When Li_Nb[0] in LiBa3Nb2O9 (#164) (30-atom cell) is calculated with r2SCAN+D3(BJ)-ATM, the density of states within about 0.4 eV of the Fermi level is 0.878 states/eV per atom.
When a (100) slab of Ga2Al3As3Sb2 (#44) (4.1 Å film) is calculated with HSE06, the mean distance to the nearest neighbour is 2.465 Å, the distance between the film's outermost nuclei is 3.572 Å and the shortest distance between two atoms is 2.387 Å.